Crystal, Space group, Functional, Remark, ΔH_mix relative to CaCu2O3 (Pmmn) and ZnCu2O3 (Pmmn) [meV per atom]
calcium zinc copper oxide (CaZnCu4O6), "Pmm2, #25", DFT-r2SCAN, doubtful: it includes the strain energy of another functional's geometry, 3.337